{"compound": "MnPb2", "space_group": "I4/mcm", "system": "on the lattice of MnSn2", "method": "r2SCAN", "calculated energy band gap [eV]": 0.00}
{"compound": "Au9MnTa2", "space_group": "P4/mmm, #123", "method": "r2SCAN", "total magnetic moment per atom [μ_B/atom]": 0.65}
{"compound": "cobalt distannide (CoSn2)", "space_group": "I4/mcm, #140", "system": "-1.5% uniaxial strain along [001]", "method": "optB88-vdW", "near-Fermi-level density of states (DOS, window half-width ≈ 0.2 eV) [states/eV per atom]": 0.562, "E_strain [meV/atom]": 1.661, "uniaxial normal stress (compression negative) [GPa]": -2.148}
{"compound": "Ni2ScY5Zn4", "space_group": "C2/m, #12", "system": "+3% biaxial strain in the (001) plane", "method": "PET-OMAD-S (machine-learned potential)", "V/N [Å³/atom]": 20.8}
{"compound": "Pt2S6Zr", "space_group": "C2/m, #12", "method": "vdW-DF-cx", "calculated energy band gap [eV]": 0.89}
{"compound": "A15 Nb3Si", "space_group": "Pm-3n, #223", "system": "+1.2% biaxial strain in the (111) plane", "experiment": "unstrained Nb3Si (A15, Pm-3n): a = 5.12 Å (metastable, made by explosive compression); unstrained Nb3Si (Ni3P type): density = 7.3 g/cm³", "method": "r2SCAN", "cell parameter a [Å]": 5.116, "density ρ [g cm⁻³]": 7.612, "avg. NN distance r_NN [Å]": 2.631, "minimum first-shell distance around Nb [Å]": 2.558, "maximum first-shell Nb–neighbour separation r_max [Å]": 3.183, "relative change in the (111) interplanar spacing [%]": -1.191}
{"compound": "AsP2SbSi2Zn2", "space_group": "P1, #1", "method": "r2SCAN", "hole effective mass m_h* harmonically averaged over directions [m_e]": 0.207}
{"compound": "Hg8S6SeTe", "space_group": "Pm, #6", "method": "Stillinger-Weber (force field)", "bulk modulus [GPa]": 62}
{"compound": "CdMoN2", "space_group": "P63mc, #186", "method": "v2-sregTM", "near-Fermi-level density of states (DOS, window half-width ≈ 0.2 eV) [states/eV per atom]": 0.151}
{"compound": "CoPd2", "space_group": "Immm, #71", "system": "+1.5% biaxial strain in the (001) plane", "method": "PBEsol+DMFT", "largest screened d-shell local moment in the paramagnetic phase [μ_B]": 1.882, "largest instantaneous d-shell magnetic moment [μ_B]": 1.992}
{"compound": "BaHg2P2", "space_group": "P-3m1", "system": "on the lattice of RaHg2P2", "method": "r2SCAN", "near-Fermi-level density of states (DOS, window half-width ≈ 0.2 eV) [states/eV per atom]": 0.051}
{"compound": "Ti3In5", "space_group": "Pmmm", "method": "PET-OMat-S (machine-learned potential)", "remark": "without LO-TO splitting", "maximum zone-center phonon frequency (no LO-TO splitting) [cm⁻¹]": 244}
{"compound": "Cs3NbSe2Te2", "space_group": "Fmm2", "method": "r2SCAN", "calculated smallest direct gap [eV]": 1.913}
{"compound": "silver(III) oxide (Ag2O3)", "space_group": "Fdd2, #43", "system": "+1% biaxial strain in the (100) plane", "method": "evGW@r2SCAN", "calculated smallest direct gap [eV]": 1.633}
{"compound": "Cd2Mg3S2Te3", "space_group": "Cm, #8", "method": "PBEsol", "hole effective mass m_h* harmonically averaged over directions [m_e]": 0.514}
{"compound": "SrPdNiAl5", "space_group": "Imm2", "method": "PBEsol", "elastic Debye temperature θ_D [K]": 424.5}
{"compound": "CdF6Hf", "space_group": "P3, #143", "method": "BEEF-vdW", "remark": "doubtful: it includes the strain energy of another functional's geometry", "relative energy vs. R-3 ordering [meV/atom]": 71.51}
{"compound": "Cd5SSeTe3", "space_group": "Cm", "method": "BEEF-vdW", "calculated smallest direct gap [eV]": 0.414}
{"compound": "Cd2Mg6S5Te3", "space_group": "P3m1, #156", "system": "+0.5% biaxial strain in the (0001) plane", "method": "B3LYP", "calculated smallest direct gap [eV]": 1.772}
{"compound": "AlNaSe4Zn2", "space_group": "Ama2, #40", "method": "PBEsol", "calculated energy band gap [eV]": 0.68}
{"compound": "Ta2VPd12", "space_group": "I4/m", "method": "mBEEF", "remark": "doubtful: it includes the strain energy of another functional's geometry", "formation energy per atom [eV/atom]": -0.36}
{"compound": "C2GaGeHf4", "space_group": "P-6m2, #187", "method": "HSE06", "near-Fermi-level density of states (DOS, window half-width ≈ 0.2 eV) [states/eV per atom]": 0.272}
{"compound": "Ba2Zr2O5", "space_group": "P4/mmm", "method": "PBEsol", "elastic modulus C44 [GPa]": 61.65, "polycrystalline Poisson's ratio ν (Hill average)": 0.242, "polycrystalline longitudinal elastic wave velocity v_l [km s⁻¹]": 5.892, "polycrystalline shear wave velocity [km s⁻¹]": 3.437, "elastic Debye temperature θ_D [K]": 451.4}
{"compound": "CsO4OsRb", "space_group": "C2, #5", "method": "r2SCAN", "electron effective mass m* [m_e]": 3.33}